At the r²SCAN+rVV10 level, Ta(NtBu)(NEt2)3 adsorbed on amorphous InGaZnO4 with 6.9 OH per nm² (coverage 0.43 per nm², intact) (remark: one small patch, and a learned potential made the glass; the surface is metastable, as it has a lower form; a bond of the surface opens) shows an E_def(surface) of 1.95 eV, a ΔE_def of the adsorbate of 2.36 eV, an interaction energy of the deformed adsorbate and surface of -6.00 eV and a ΔE_c,nl on adsorption (nonlocal dispersion term) of -1.11 eV. According to r²SCAN+rVV10, 1,2,4-triazole adsorbed on Co(0001), with a full layer of H in fcc hollows (coverage 1.19 per nm², intact) has an E_def(surface) of 0.00 eV, a ΔE_def of the adsorbate of 0.00 eV, an interaction energy of the deformed adsorbate and surface of -0.41 eV and a ΔE_c,nl on adsorption (nonlocal dispersion term) of -0.29 eV. At the r²SCAN+rVV10 level, C2H6 adsorbed on H-terminated Si(110), with one H on each top Si atom (coverage 0.80 per nm², intact) shows an E_def(surface) of 0.00 eV, a ΔE_def of the adsorbate of 0.00 eV, an interaction energy of the deformed adsorbate and surface of -0.17 eV and a ΔE_c,nl on adsorption (nonlocal dispersion term) of -0.12 eV. At the r²SCAN+rVV10 level, octafluorocyclobutane adsorbed on hydroxylated anatase TiO2(001), with 4.7 terminal OH per nm² (coverage 0.78 per nm², intact) (remark: the real surface's reconstruction is left out) shows an E_def(surface) of 0.00 eV, a ΔE_def of the adsorbate of 0.01 eV, an interaction energy of the deformed adsorbate and surface of -0.49 eV and a ΔE_c,nl on adsorption (nonlocal dispersion term) of -0.31 eV. According to r²SCAN+rVV10, AlCl/Cu(111), clean surface (coverage 1.14 per nm², intact) has an E_def(surface) of 0.02 eV, a ΔE_def of the adsorbate of 0.02 eV, an interaction energy of the deformed adsorbate and surface of -2.70 eV, a ΔE_c,nl on adsorption (nonlocal dispersion term) of -0.22 eV, a change in zero-point energy upon adsorption of 0.04 eV and a highest harmonic wavenumber of the adsorbate of 587 cm-1. According to r²SCAN+rVV10, RuO4 on θ-TaN(0001), clean Ta-terminated slab (coverage 1.12 per nm², intact) (remark: partly dissociated, with a bond stretched by over 18%; the surface is metastable, as it has a lower form; at best metastable, as a reacted form is lower in r2SCAN+rVV10) has an E_def(surface) of 0.80 eV, a ΔE_def of the adsorbate of 9.01 eV, an interaction energy of the deformed adsorbate and surface of -19.97 eV, a ΔE_c,nl on adsorption (nonlocal dispersion term) of -0.51 eV, a change in zero-point energy upon adsorption of -0.02 eV and a highest harmonic wavenumber of the adsorbate of 982 cm-1. At the r²SCAN+rVV10 level, CH4-adsorbed hydroxylated m-HfO2 (-111) surface, 2.3 bridging and 2.3 terminal OH groups/nm² (coverage 0.76 per nm², intact) shows an E_def(surface) of 0.02 eV, a ΔE_def of the adsorbate of 0.01 eV, an interaction energy of the deformed adsorbate and surface of -0.33 eV, a ΔE_c,nl on adsorption (nonlocal dispersion term) of -0.15 eV, a change in zero-point energy upon adsorption of 0.04 eV and a highest harmonic wavenumber of the adsorbate of 3141 cm-1. According to r²SCAN+rVV10, AlHMe2 adsorbed on Ru(0001), with a full layer of H in fcc hollows (coverage 0.99 per nm², intact) (remark: a bond of the surface opens) has an E_def(surface) of 0.59 eV, a ΔE_def of the adsorbate of 0.99 eV, an interaction energy of the deformed adsorbate and surface of -2.83 eV and a ΔE_c,nl on adsorption (nonlocal dispersion term) of -0.40 eV. According to r²SCAN+rVV10, AlMe2(OiPr) adsorbed on 4H-SiC(0001), with one OH on each top Si atom (coverage 1.02 per nm², intact) (remark: an idealized termination) has an E_def(surface) of 1.01 eV, a ΔE_def of the adsorbate of 0.84 eV, an interaction energy of the deformed adsorbate and surface of -3.31 eV and a ΔE_c,nl on adsorption (nonlocal dispersion term) of -0.53 eV. According to r²SCAN+rVV10, CF adsorbed on silanol-terminated α-cristobalite SiO2(101), 4.9 single (non-geminal) silanols per nm² (coverage 0.61 per nm², intact) (remark: at best metastable, as a reacted form is lower in r2SCAN+rVV10) has an E_def(surface) of 0.18 eV, a ΔE_def of the adsorbate of 0.01 eV, an interaction energy of the deformed adsorbate and surface of -0.61 eV, a ΔE_c,nl on adsorption (nonlocal dispersion term) of -0.09 eV, a change in zero-point energy upon adsorption of 0.05 eV and a highest harmonic wavenumber of the adsorbate of 1234 cm-1. At the r²SCAN+rVV10 level, Hf(NEtMe)4 adsorbed on bare α-Al2O3(0001) (coverage 0.73 per nm², intact) shows an E_def(surface) of 1.63 eV, a ΔE_def of the adsorbate of 4.64 eV, an interaction energy of the deformed adsorbate and surface of -12.26 eV and a ΔE_c,nl on adsorption (nonlocal dispersion term) of -1.30 eV. At the r²SCAN+rVV10 level, ZnEt2 adsorbed on bare Ta(110) (coverage 0.81 per nm², intact) (remark: at best metastable, as a reacted form is lower in r2SCAN+rVV10) shows an E_def(surface) of 0.36 eV, a ΔE_def of the adsorbate of 1.67 eV, an interaction energy of the deformed adsorbate and surface of -4.06 eV and a ΔE_c,nl on adsorption (nonlocal dispersion term) of -0.51 eV.